Simulation summary

DFT-r2SCAN run on Ti2Ga0.75Ge0.25C in P63/mmc, substitutionally disordered alloy finished: ΔE_mix = -9.2 meV/atom, interaction parameter Ω = -0.197 eV per shared site, theoretical density = 5.47 g/cm^3, unit-cell volume increase over the Vegard value = -0.1 %
DFT-r2SCAN run on CaZr0.75Rh0.25O3 in Pnma, random alloy finished: ΔE_mix = 13.7 meV/atom, interaction parameter Ω = 0.366 eV per shared site, net spin magnetic moment per atom = 0.05 μB per atom, theoretical density = 4.84 g/cm^3, unit-cell volume increase over the Vegard value = 0.1 %
DFT-r2SCAN run on Si0.333Ge2.667N4 in P63/m, substitutionally disordered alloy finished: ΔE_mix = 3.0 meV/atom, interaction parameter Ω = 0.071 eV per shared site, theoretical density = 5.08 g/cm^3, unit-cell volume increase over the Vegard value = -0.1 %
DFT-r2SCAN run on GaP0.031N0.969 in F-43m, substitutionally disordered alloy finished: ΔE_mix = 29.4 meV/atom, interaction parameter Ω = 1.970 eV per shared site, theoretical density = 6.03 g/cm^3, unit-cell volume increase over the Vegard value = 0.0 %
r2SCAN+U run on Ca2Ni0.75Co0.25WO6 in P21/c, random alloy finished: ΔE_mix = 0.2 meV/atom, interaction parameter Ω = 0.008 eV per shared site, theoretical density = 6.03 g/cm^3, unit-cell volume increase over the Vegard value = 0.0 %
r2SCAN+rVV10 run on Pd0.267Hg0.733Se in F-43m, substitutionally disordered alloy (remark: The cell didn't keep the structure that is given, since its atoms moved up to 1.4 Å from their sites and it was strained by 11%, so its values are those of a distorted form) finished: ΔE_mix = 28.3 meV/atom, interaction parameter Ω = 0.289 eV per shared site, net spin magnetic moment per atom = 0.00 μB per atom, theoretical density = 8.32 g/cm^3, unit-cell volume increase over the Vegard value = -4.7 %
DFT-r2SCAN run on Ca0.875Sr0.125SiO3 in P-1, random alloy finished: ΔE_mix = 1.6 meV/atom, interaction parameter Ω = 0.072 eV per shared site, theoretical density = 3.18 g/cm^3, unit-cell volume increase over the Vegard value = 0.1 %
r2SCAN+U run on YTi0.75Mn0.25O3 in Pnma, random alloy finished: ΔE_mix = -36.0 meV/atom, interaction parameter Ω = -0.961 eV per shared site, net spin magnetic moment per atom = 0.35 μB per atom, theoretical density = 5.28 g/cm^3, unit-cell volume increase over the Vegard value = 1.4 %
DFT-r2SCAN run on MnCoSi0.25Ge0.75 in Pnma, random alloy finished: ΔE_mix = 1.1 meV/atom, interaction parameter Ω = 0.018 eV per shared site, net spin magnetic moment per atom = 1.33 μB per atom, theoretical density = 7.63 g/cm^3, unit-cell volume increase over the Vegard value = 0.0 %
DFT-r2SCAN run on Sn0.25Hf0.75O2 in P21/c, substitutionally disordered alloy finished: ΔE_mix = 34.9 meV/atom, interaction parameter Ω = 0.559 eV per shared site, theoretical density = 9.31 g/cm^3, unit-cell volume increase over the Vegard value = -0.2 %
r2SCAN+U run on YV0.875Ti0.125O3 in Pnma, substitutionally disordered alloy finished: ΔE_mix = -3.1 meV/atom, interaction parameter Ω = -0.142 eV per shared site, net spin magnetic moment per atom = 0.37 μB per atom, theoretical density = 5.50 g/cm^3, unit-cell volume increase over the Vegard value = 0.0 %
DFT-r2SCAN run on Rh0.5Co0.5Ga in Pm-3m, substitutionally disordered alloy finished: ΔE_mix = 12.7 meV/atom, interaction parameter Ω = 0.102 eV per shared site, theoretical density = 9.83 g/cm^3, unit-cell volume increase over the Vegard value = 1.2 %